Task: estimate the rev-vdW-DF2 result for Si-terminated PtSi(011) slab (axes b < a < c) carrying adsorbed PtCl(CO).
Answer: nearest surface Si distance from adsorbate Pt 2.27 Å, minimum Pt-Pt bond length between adsorbate and surface 2.85 Å, nearest surface Si distance from adsorbate Cl 2.19 Å, internal Pt-C bond length of the adsorbate 1.87 Å, internal C-O bond length of the adsorbate 1.15 Å and internal Pt-Cl bond length of the adsorbate 2.59 Å